DFT results

## GaIn2PAs2 [Pm]
CAM-B3LYP results
strong optical absorption onset E_onset at 10 μm⁻¹: 4.109 eV
reflectance at 589 nm: 22.10 %
refractive index at 589 nm: 2.774
extinction coefficient at 589 nm: 0.000
refractive index at 193 nm: 3.518
extinction coefficient at 193 nm: 1.492

## SO3 [P21/c]
DD-r2SCANH results
strong optical absorption onset E_onset at 10 μm⁻¹: 11.01 eV
reflectance at 589 nm: 4.593 %
refractive index at 589 nm: 1.546
extinction coefficient at 589 nm: 0.000
refractive index at 193 nm: 1.626
extinction coefficient at 193 nm: 0.000

## PbSn3O8 [Pm]
HSE06 results
strong optical absorption onset E_onset at 10 μm⁻¹: 3.230 eV
reflectance at 589 nm: 15.16 %
refractive index at 589 nm: 2.276
extinction coefficient at 589 nm: 0.014
refractive index at 193 nm: 2.126
extinction coefficient at 193 nm: 0.611

## POCl3 [Pmn21], P = 1.5 GPa
r2SCAN+D3(BJ) results
strong optical absorption onset E_onset at 10 μm⁻¹: 6.038 eV
reflectance at 589 nm: 7.439 %
refractive index at 589 nm: 1.750
extinction coefficient at 589 nm: 0.000
refractive index at 193 nm: 2.189
extinction coefficient at 193 nm: 0.264

## ordered AgCNTe0.75S0.25 [Pm], under biaxial strain of +3% in the (001) plane
GW (G0W0@HSE06) results
strong optical absorption onset E_onset at 10 μm⁻¹: 3.974 eV
reflectance at 589 nm: 12.01 %
refractive index at 589 nm: 2.061
refractive index at 193 nm: 2.231
extinction coefficient at 193 nm: 1.492

## ordered Cd0.5Zn0.5Te [P-4m2], +3% [110] uniaxial strain, lateral dimensions fixed
HSE06 results
strong optical absorption onset E_onset at 10 μm⁻¹: 2.917 eV
reflectance at 589 nm: 24.84 %
refractive index at 589 nm: 2.972
extinction coefficient at 589 nm: 0.204
refractive index at 193 nm: 1.996
extinction coefficient at 193 nm: 1.838

## HfO3 [Cmcm], +1% biaxial strain in the (010) plane
r2SCAN+D3(BJ) results
strong optical absorption onset E_onset at 10 μm⁻¹: 6.344 eV
reflectance at 589 nm: 11.34 %
refractive index at 589 nm: 2.015
extinction coefficient at 589 nm: 0.000
refractive index at 193 nm: 2.692

## PbCaK2I6 [Fm-3m], using the K2CaPbBr6 cell parameters
HSE06 results
strong optical absorption onset E_onset at 10 μm⁻¹: 4.167 eV
reflectance at 589 nm: 12.94 %
refractive index at 589 nm: 2.124
extinction coefficient at 589 nm: 0.000
refractive index at 193 nm: 2.419
extinction coefficient at 193 nm: 1.319

## YAgRb2F6 [Fm-3m]
HSE06 results
strong optical absorption onset E_onset at 10 μm⁻¹: 8.270 eV
reflectance at 589 nm: 3.175 %
refractive index at 589 nm: 1.434
extinction coefficient at 589 nm: 0.000
refractive index at 193 nm: 1.531
extinction coefficient at 193 nm: 0.021

## β-GaSe
rev-vdW-DF2 results
strong optical absorption onset E_onset at 10 μm⁻¹: 2.641 eV
reflectance at 589 nm: 30.43 %
refractive index at 589 nm: 3.452
extinction coefficient at 589 nm: 0.169
refractive index at 193 nm: 2.103
extinction coefficient at 193 nm: 2.533
experiment: GaSe (phase not stated): refractive index 2.6 (mid-infrared)

## Ag2LiCl3 [Cmcm]
revTPSS results
strong optical absorption onset E_onset at 10 μm⁻¹: 3.576 eV
reflectance at 589 nm: 14.21 %
refractive index at 589 nm: 2.210
extinction coefficient at 589 nm: 0.000
refractive index at 193 nm: 2.027
extinction coefficient at 193 nm: 0.834

## HfSi3C4 [P-43m], 50% unlike-species pairs, Imm2 ordering
HSE06 results
strong optical absorption onset E_onset at 10 μm⁻¹: 3.497 eV
reflectance at 589 nm: 24.65 %
refractive index at 589 nm: 2.972
extinction coefficient at 589 nm: 0.000
refractive index at 193 nm: 2.939
extinction coefficient at 193 nm: 1.743

## GeAsS3 [C2/m], using the SiAsS3 cell parameters
evGW0@r2SCAN results
strong optical absorption onset E_onset at 10 μm⁻¹: 2.820 eV
reflectance at 589 nm: 29.25 %
refractive index at 589 nm: 3.356
refractive index at 193 nm: 1.938
extinction coefficient at 193 nm: 1.996
experiment: GeAsS3 (amorphous): refractive index 2.35 (at 632.8 nm, before light exposure, film under 100 nm thick, spectrophotometry)

## BiYO2Te [P21/m], using the LaBiO2Te cell parameters
PBEsol results
strong optical absorption onset E_onset at 10 μm⁻¹: 2.240 eV
reflectance at 589 nm: 35.98 %
refractive index at 589 nm: 3.970
extinction coefficient at 589 nm: 0.320
refractive index at 193 nm: 1.198
extinction coefficient at 193 nm: 1.670

## In3AsS3 [Cm]
PBEsol results
strong optical absorption onset E_onset at 10 μm⁻¹: 2.157 eV
reflectance at 589 nm: 28.04 %
refractive index at 589 nm: 3.185
extinction coefficient at 589 nm: 0.435
refractive index at 193 nm: 1.671
extinction coefficient at 193 nm: 1.943

## HfAc2N2S2 [I4/mmm]
WC results
strong optical absorption onset E_onset at 10 μm⁻¹: 2.596 eV
reflectance at 589 nm: 27.62 %
refractive index at 589 nm: 3.193
extinction coefficient at 589 nm: 0.253
refractive index at 193 nm: 2.345
extinction coefficient at 193 nm: 1.991

## K2CaPbCl6 [Fm-3m]
r2SCAN results
strong optical absorption onset E_onset at 10 μm⁻¹: 5.011 eV
reflectance at 589 nm: 7.457 %
refractive index at 589 nm: 1.751
extinction coefficient at 589 nm: 0.000
refractive index at 193 nm: 1.951
extinction coefficient at 193 nm: 0.637

## AlLaSiO5 [C2/c]
TASK results
strong optical absorption onset E_onset at 10 μm⁻¹: 7.251 eV
reflectance at 589 nm: 7.356 %
refractive index at 589 nm: 1.744
extinction coefficient at 589 nm: 0.000
refractive index at 193 nm: 2.046
extinction coefficient at 193 nm: 0.082

## chalcopyrite AgAlSe2 [I-42d], +1% uniaxial strain along [001], other dimensions held
r2SCAN results
strong optical absorption onset E_onset at 10 μm⁻¹: 3.261 eV
reflectance at 589 nm: 21.73 %
refractive index at 589 nm: 2.741
extinction coefficient at 589 nm: 0.116
refractive index at 193 nm: 2.506
extinction coefficient at 193 nm: 1.650
experiment: unstrained AgAlSe2 (chalcopyrite, I-42d): refractive index 2.47

## CdSc2GeO5 [P3m1], using the Sc2ZnGeO5 cell parameters
rev-vdW-DF2 results
strong optical absorption onset E_onset at 10 μm⁻¹: 2.260 eV
reflectance at 589 nm: 27.19 %
refractive index at 589 nm: 3.175
extinction coefficient at 589 nm: 0.107
refractive index at 193 nm: 2.315
extinction coefficient at 193 nm: 1.813

## PtSn2HfS8 [P3m1], under biaxial strain of +3.6% in the (0001) plane
GW (G0W0@HSE06) results
strong optical absorption onset E_onset at 10 μm⁻¹: 2.314 eV
reflectance at 589 nm: 30.23 %
refractive index at 589 nm: 3.441
extinction coefficient at 589 nm: 0.066
refractive index at 193 nm: 2.637
extinction coefficient at 193 nm: 1.872

## Ca3N2 [P63/mmc]
GW (G0W0@r2SCAN) results
strong optical absorption onset E_onset at 10 μm⁻¹: 2.854 eV
reflectance at 589 nm: 18.51 %
refractive index at 589 nm: 2.510
extinction coefficient at 589 nm: 0.001
refractive index at 193 nm: 1.630
extinction coefficient at 193 nm: 0.834

## Li2Ge2Se3 [C2/m]
HSE06 results
strong optical absorption onset E_onset at 10 μm⁻¹: 2.108 eV
reflectance at 589 nm: 36.43 %
refractive index at 589 nm: 3.988
extinction coefficient at 589 nm: 0.462
refractive index at 193 nm: 1.789
extinction coefficient at 193 nm: 1.783

## ordered Ba0.5Sr0.5O2 [C2/m], P = 16 GPa
TASK results
strong optical absorption onset E_onset at 10 μm⁻¹: 8.127 eV
reflectance at 589 nm: 8.475 %
refractive index at 589 nm: 1.821
extinction coefficient at 589 nm: 0.000
refractive index at 193 nm: 2.027
extinction coefficient at 193 nm: 0.017